Calculated properties

Crystal; Case; Theory; Remark; log10 of the first-order rate constant (s⁻¹) for crossing the reaction barrier at 25 °C; log10 of the first-order rate constant (s⁻¹) for crossing the reaction barrier at 250 °C; log10 of the first-order rate constant (s⁻¹) for crossing the reaction barrier at 600 °C
(100) silicon with a 2×1 dimer reconstruction and every dimer atom singly F-terminated; "etch step (*Si)2(*SiF)SiF → the surface without it + SiF2(g) (SiF2 leaving, with its neighbour's F; doped with As; As in place of a subsurface Si, two bonds from the site), simulation cell of 1.18 nm²"; transition-state theory on rev-vdW-DF2//r2SCAN+rVV10; "r2SCAN+rVV10 missed its lab check on barriers; a state is metallic, and so sensitive to the k-mesh; for the first to leave a perfect terrace; for very heavy doping, and the dopant's effect is uncertain by about 0.1 eV; the products lie above the transition state; the saddle may be that of another motion"; -38.4; -15.0; -2.5